With harmonic transition-state theory on optB88-vdW//rev-vdW-DF2, we obtain for CH2CNHCH* dissociation to CH2CNHC* + H* at the (0001) surface of ruthenium (remark: the same calculation in rev-vdW-DF2 missed its lab check on barriers) a decadic logarithm of the forward rate coefficient in s⁻¹ at 200 °C of 8.4, a decadic logarithm of the forward rate coefficient in s⁻¹ at 300 °C of 9.2, a decadic logarithm of the forward rate coefficient in s⁻¹ at 400 °C of 9.8 and a log₁₀(k_−1/s⁻¹), reverse step, per site with θ = 1 for each reacting adsorbate, T = 300 °C of 6.8.
Calculations on the elementary step CF* -> C* + F* on the Mo(110) surface with harmonic transition-state theory on rev-vdW-DF2 (remark: this method missed its lab check on barriers) yield a decadic logarithm of the forward rate coefficient in s⁻¹ at 200 °C of 6.4, a decadic logarithm of the forward rate coefficient in s⁻¹ at 300 °C of 7.5, a decadic logarithm of the forward rate coefficient in s⁻¹ at 400 °C of 8.3 and a log₁₀(k_−1/s⁻¹), reverse step, per site with θ = 1 for each reacting adsorbate, T = 300 °C of -5.5.